[DD-PBE0 on HSE06 geometries] diamond cubic Si in #227, Al–vacancy pair, charge 0, spin 1/2, about C2h symmetry, nucleus: Si with 4 Si at 2.36 to 2.39 Å, 4.0 Å from the atom with the most spin, mean of 2 alike (remark: sensitive to the k-mesh): net spin on the atom (in its Voronoi cell) = 0.012 electrons
[PBEsol on HSE06 geometries] 4H-SiC, Cr at the Si position, 4H polytype, charge 0, spin 1, on the quasi-cubic site of Si, about C3v symmetry, nucleus: Cr with 4 C at 1.94 to 1.97 Å, part of the defect and with the most spin: net spin on the atom (in its Voronoi cell) = 1.954 electrons
[r²SCAN on HSE06 geometries] beta-Si₃N₄, complex formed by Al at the Si position and an O interstitial defect, charge 0, spin 1/2, about C1 symmetry, nucleus: Si with 4 N at 1.70 to 1.78 Å, 2.43 Å from the atom with the most spin: net spin on the atom (in its Voronoi cell) = 0.001 electrons
[PBEsol on HSE06 geometries] HfO2 in Pca21, interstitial H next to interstitial H, charge +1, spin 1/2, about C1 symmetry, nucleus: Hf with 7 O at 2.13 to 2.21 Å and 1 H at 2.45 Å, 2.59 Å from the atom with the most spin (remark: this charge is never the stable one; the electron may be partly the host's own): net spin on the atom (in its Voronoi cell) = 0.179 electrons